Simulation summary

Formula & Symmetry & System & Functional & Remark & Result \\
\hline
B2 O3 S3 Sn1 Zr1 & P1 & on the lattice of PbB2ZrS3O3 & r2SCAN & - & static dielectric constant 14 \\
Hf4ZrRh & P4/mmm & - & r2SCAN & - & density of states N(E) averaged over approximately E$_F$ ± 0.2 eV 0.933 states/eV per atom; ħω_p (directional average) 3.928 eV; basal-plane Drude plasma energy ħω_p 4.396 eV; intraband plasma frequency ω$_p$ (E ∥ c) 2.761 eV; bulk resistivity × MFP, directional mean 12.64 10⁻¹⁶ Ω m²; ρ$_{0λ}$ within the basal plane 10.18 10⁻¹⁶ Ω m² \\
Hf1 O8 Pb1 Sr4 & P2/m & +2.25% shear strain between [001] and [010] & evGW0@PBEsol & - & calculated minimum direct band gap 3.355 eV \\
Al1 Cu2 O4 Sc1 & P-3m1 & - & r2SCAN+D3(BJ)-ATM & without LO-TO splitting & ω$_{max}$(Γ) 778 cm⁻¹ \\
Hf1 S2 Se2 Sn1 & C2/m & - & r2SCAN+rVV10 & - & mass per unit volume 5.821 g/cm^3; average nearest-neighbour interatomic distance 2.603 Å; unit cell dimension a 13.76 Å; lattice constant b 3.706 Å; c lattice constant 6.536 Å; angle between the a and c axes of the conventional cell 117.2 ° \\
RbKNb2O6 & I4mm & - & RPA@r2SCAN & doubtful: the cell and its end members may not have kept one structure & energy of mixing ΔE$_{mix}$ (reference states: KNbO$_3$ and RbNbO$_3$, both in space group P4mm) -4.390 meV atom⁻¹ \\
Co1 Ir1 La1 V2 & Cmcm & - & PBEsol & without LO-TO splitting & ω$_{max}$(Γ) 334 cm⁻¹ \\
HfTiN2O & I4mm & +1.6% biaxial strain in the (110) plane, other dimensions held & r2SCAN & - & static dielectric constant 28 \\
Ge1 Se5 Sr4 & I4 & - & r2SCAN & - & lowest zone-center optical phonon frequency (negative if imaginary) -25.12 cm⁻¹ \\
Al2 S1 Se2 & C2/m & - & PBEsol & doubtful & mean clamped-ion dielectric constant 8.221; directionally averaged lattice thermal conductivity κ$_L$ at 300 K 1.560 W/m·K; directionally averaged lattice thermal conductivity at 300 K without isotope scattering 1.565 W/m·K; polarization-averaged long-wavelength refractive index 2.867 \\
ScAuAg & I4mm & -1% uniaxial strain along [110] & HSE12s & - & atomic volume 18 A^3/atom \\
Cd3 Hg2 S1 Te4 & R3m & - & PET-OMAD-S (machine-learned potential) & - & bulk modulus K 42 GPa \\
C2 P1 Sn1 Ta4 & P-6m2 & - & r2SCAN & - & density of states N(E) averaged over approximately E$_F$ ± 0.2 eV 0.374 states/eV per atom \\
Hg1 Ni1 Si2 Y1 & I-4m2 & - & SCAN & - & atomic volume 17 A^3/atom \\
Br1 I1 Mg4 N2 & R-3m & - & LDA & - & atomic volume 16 A^3/atom \\
Zn9Li & P4/mmm & - & HSE06 & - & atomic volume 15 A^3/atom \\